Calculated properties

| compound | symmetry | case | method | remark | result | expt. |
|---|---|---|---|---|---|---|
| triclinic Ge$_{13}$SiC$_{2}$ | #1 | Pb atom occupying a Ge lattice site (PbGe) (site 2 of 13), 1 in every 26 substituted | PBEsol0 | doubtful | calculated largest eigenvalue gap in the neighborhood of the Fermi level 0.571 eV; calculated electronic gap between occupied and empty levels 0.571 eV | - |
| trigonal TaNbMo$_{5}$P$_{7}$ | #156 | - | HSE06 | - | average DOS within approximately ±0.4 eV of the Fermi level 0.354 states/eV per atom | - |
| Sn2SiTeSe2S | Cm | - | r²SCAN | - | average volume per atom 32.1 Å³/atom | - |
| tetragonal Zn$_{2}$GeO$_{4}$ | #141 | B atom occupying a Ge lattice site (BGe), 1 in every 4 substituted | DD-PBE0 | doubtful: a hybrid seldom loses a moment, so this one has probably kept a false state from its start | calculated largest eigenvalue gap in the neighborhood of the Fermi level 2.932 eV; calculated electronic gap between occupied and empty levels 0.000 eV; net spin magnetisation per cell 0.000 μB; largest atomic spin magnetic moment 0.000 μB | undoped Zn2GeO4 (willemite, R-3): band gap = 4.6 eV |
| cubic Cr$_{23}$C$_{6}$ | #225 | W atom occupying a Cr lattice site (WCr) (12-fold site), 1 in every 23 substituted | r²SCAN | - | average DOS within approximately ±0.4 eV of the Fermi level 0.790 states/eV per atom | - |
| tetragonal URh2Ge2 | P4/nmm, #129 | (100) face, 6.2 Å film | PBEsol | not the ground state; doubtful: the cell's symmetry or starting geometry may have kept it from a lower structure | largest atomic spin magnetic moment 2.180 μB | - |
| In3Se4 | R-3m | P substituting for Se (3-fold site), 1 in 16 | HSE06+D3(BJ) | - | substitutional energy 1.40 eV | - |
| MgCd4Se5 | Cm | - | vdW-DF-cx | - | calculated VBM–CBM gap 1.00 eV | - |